DFT results

We ran r2SCAN meta-GGA on Ru2GdSi2 (I4/mmm, No. 139) and found that its electrons per atom (filled shells, Gd 5d) is 2.0, its band centre from the Fermi level (filled shells, Gd 5d) is -2.81 eV, its electrons per atom (filled shells, Gd 4f) is 7.1, its band centre from the Fermi level (filled shells, Gd 4f) is -5.13 eV, its electrons per atom (filled shells, Ru 4d) is 7.5 and its band centre from the Fermi level (filled shells, Ru 4d) is -2.47 eV.